compound  symmetry  case  functional  remark  result
RP-type layered perovskite Ba2HfO4  -  I4/mmm, zero stress, ideal RP cell axes, a ≤ b  GGA-PBEsol  the same calculation in PBEsol on the r2SCAN+rVV10 structure missed its lab check  ion-clamped dielectric constant in the a direction 4.40; electronic dielectric constant ε_∞ along b 4.40; clamped-ion dielectric constant in the c direction 4.54
Ti(N(CH3)2)4 adsorbed on Si-terminated C49-TiSi2(021) (axes a < c < b)  -  -  RPBE//rev-vdW-DF2  the same calculation in rev-vdW-DF2 missed its lab check  adsorption energy E_ads (negative = bound) 0.77 eV; formation energy ΔE_f with respect to solid titanium and gaseous CH4, NH3 and H2 8.49 eV
amorphous In-Zn oxide (In:Zn = 1:5)  -  Zn atom (with a share of the trapped electrons; neighbours O at 1.90 and 2.08 Å; nearest metal Zn at 2.73 Å; 2.59 Å from the defect) at an O vacancy holding one H (charge -1; as H on metal; the missing O was bonded to 4 Zn; nearest metals Zn at 1.8 Å, Zn at 1.9 Å, Zn at 2.4 Å, Zn at 2.6 Å and Zn at 3.2 Å)  r²SCAN  not checked against measurements; a learned potential made the glass; it may ionize in a larger cell; metals trap two of the electrons, and in HSE06 such forms are almost never as stable as charge +1; without the cell's charged background, about 0.2 eV higher per unit of positive charge; with the core hole its sign may differ  initial-state Zn 1s core-level shift (CLS) from the mean Zn binding energy in the defect-free film 1.05 eV; change in the atom's initial-state Zn 1s binding energy on introducing the defect 0.80 eV
reaction Co(CO)* → Co* + CO* on Si-terminated CoSi2(111) precovered with 2.7 Co per nm²  -  in-plane cell area 1.12 nm²  harmonic transition-state theory on RPBE//rev-vdW-DF2  only an estimate, as no saddle converged  base-10 logarithm of the forward reaction rate constant in s⁻¹ at 200 °C -0.8; base-10 logarithm of the forward reaction rate constant in s⁻¹ at 300 °C 1.4; base-10 logarithm of the forward reaction rate constant in s⁻¹ at 400 °C 3.0
hydroxylated monoclinic ZrO2(-111), with 4.5 bridging OH per nm²  -  tricarbonyl(trimethylenemethane)ruthenium adsorbed on a full inhibitor layer of 3-hexyne (bound by hexyne + H* → C6H11*; 3.0 per nm²), 1.33 nm² cell  rev-vdW-DF2//r2SCAN+rVV10  not checked against measurements  molecular E_ads, negative for exothermic adsorption -0.37 eV
an O vacancy with added 2 H near the interface of HfO2 on Si(001)  -  0.3 Å into the amorphous HfO2 from interface 1, the upper (001) face of Si against HfO2  HISS  one site in one model; the passivant doesn't stay bonded at the defect; its depth differs with its charge; the same calculation in HSE06 missed its lab check  defect level (+4/+2) above E_V of silicon 0.01 eV; defect level (+2/0) above E_V of silicon 0.85 eV
tetragonal (P42/nmc) HfO2 with Si on 6.25% of the cation sites  -  stress-free, one quasi-random Hf30Si2O64 cell  HSE  not checked against measurements; the tetragonal cell is distorted, and is tetragonal only on average; the cell is held, and may deform if free  mean optical dielectric constant 4.35
free-OH-terminated a-SiO2 with 0.7 HCl/nm² adsorbed (rearranged structure)  -  reaction HCl(g) → HCl(surface, split or whole), surface area of 1.45 nm² per cell  r2SCAN+rVV10  not checked against measurements; a rebuilt layer, which a real surface needn't reach; its edge-sharing tetrahedra may be unusually reactive; one patch of a glass that a learned potential made  average reaction energy from zero to this coverage -1.82 eV
a-InZnO (In:Zn = 1:3)  -  O atom (of a hydroxyl; neighbours Zn at 2.05 Å (which has 4 O), In at 2.21 Å (6 O), Zn at 2.25 Å (5 O); H at 0.989 Å; 0.99 Å from the defect) at interstitial H (charge -1; as a hydroxyl; nearest metals Zn at 2.0 Å, Zn at 2.2 Å, Zn at 2.6 Å, In at 2.6 Å and Zn at 2.7 Å)  LAK ΔSCF on r2SCAN geometries  a learned potential made the glass; it may ionize in a larger cell; metals trap two of the electrons, and in HSE06 such forms are almost never as stable as charge +1; without the cell's charged background, about 0.2 eV higher per unit of positive charge  O 1s XPS binding energy shift vs. the mean over O atoms in the defect-free film 0.62 eV
clean (110) surface of tungsten  -  reaction Ti(NMe2)4 → Ti(NMe2)3* + NMe2* (Ti(NMe2)4 = tetrakis(dimethylamido)titanium), 10 Pa gas pressure, 1.13 nm² cell  transition-state theory on optB88-vdW//r2SCAN+rVV10  r2SCAN+rVV10 missed its lab check on sticking probabilities; with estimated vibrations  log10 k_fwd (k_fwd in s⁻¹, adsorbed reactant) at 250 °C 8.0
AlMe2Cl on the (110) face of bare Cu  -  adsorbed without dissociation, 0.93/nm²  rev-vdW-DF2  the same calculation in r2SCAN+rVV10 missed its lab check; counts from the monomer, though the vapour can be largely dimers  adsorption energy (negative if bound) -1.51 eV
gaseous Sc(NHMe)3  -  -  PBE0-D3(BJ)  -  permanent dipole moment 0.43 D; energy of the highest-lying occupied molecular orbital -6.01 eV; calculated HOMO/LUMO gap, ΔE_H-L 5.02 eV; zero point energy 417.8 kJ mol⁻¹; S⦵(298 K) 455 J/(mol K); harmonic frequency of the mode with the highest IR intensity 2984 cm⁻¹
H-terminated Si0.5Ge0.5(001)-(2×1), pseudomorphically strained to Si (−2.0%)  -  reaction Si2H6(g) + H* → SiH3* + SiH4(g) (exchange with a surface group; the molecule's Si atom gives one of its own H atoms to the leaving group, and takes the surface's) at a surface Si atom, A = 2.36 nm² per surface cell  r2SCAN+rVV10  one random arrangement of the alloy  lower bound on ν_imag at the transition state 40 cm⁻¹
H⁻ formation from gaseous RuHF by electron-induced ion-pair dissociation, leaving RuF⁺  -  -  PBE0-D3(BJ)//ωB97X-D3(BJ)  not checked against measurements; a ground state's spin is unsure  thermochemical threshold at 0 K 10.30 eV
vacant N site close to the coherent, pseudomorphic Al0.25Ga0.75N/GaN(0001) interface  -  6.0 Å into the Al0.25Ga0.75N from interface 1, the Ga face, (0001), of GaN against Al0.25Ga0.75N, at a site bonded to 1 Al + 3 Ga, Fermi level at the VBM of GaN, against N2 molecules  HISS  one site in one model; not checked against measurements  E_form(q = +3) -0.77 eV; E_form(q = +2) 0.39 eV; E_form(q = +1) 1.35 eV; E_form(q = 0) 5.12 eV; E_form(q = -1) 9.06 eV
HfBr4  C2/c  -  rev-vdW-DF2  not checked against measurements; has imaginary modes  Δ_fG at T = 200 °C, harmonic, referenced to Hf(s) + Br2(g) at p(Br2) = 1 bar -1.333 eV atom⁻¹; Δ_fG at T = 300 °C, harmonic, referenced to Hf(s) + Br2(g) at p(Br2) = 1 bar -1.273 eV atom⁻¹; Δ_fG at T = 400 °C, harmonic, referenced to Hf(s) + Br2(g) at p(Br2) = 1 bar -1.213 eV atom⁻¹